An O atom (bonded to 1 In, 1 Ga and 1 Zn; 3.91 Å from the defect) at interstitial H (charge -1; as a hydroxyl; nearest metals Zn at 2.5 Å, In at 2.6 Å, Zn at 2.9 Å, In at 2.9 Å and Zn at 3.4 Å) in amorphous multicomponent oxide with In, Ga and Zn cations in a mole ratio of 1:1:4 was studied in LAK on r2SCAN geometries (remark: such values missed their lab check; a learned potential made the glass; metals trap two of the electrons, and in HSE06 such forms are almost never as stable as charge +1; includes a lasting rearrangement of the glass), where its ¹⁷O NMR quadrupolar coupling parameter C_Q equals 4.78 MHz.

An O atom (bonded to 2 Ga and 1 Zn; 2.87 Å from the defect) at an O vacancy with one H 3.9 Å away (charge -1; as H on metal; the missing O was bonded to 3 Ga; the metals nearest to the vacant site are Ga at 1.3 Å, Ga at 1.5 Å, Zn at 1.8 Å, Zn at 3.2 Å and Zn at 3.3 Å) in amorphous gallium-zinc oxide (1:1 Ga:Zn) was studied in HSE06 on r2SCAN geometries (remark: such values missed their lab check; a learned potential made the glass; metals trap two of the electrons), where its ¹⁷O NMR quadrupolar coupling parameter C_Q equals -5.34 MHz.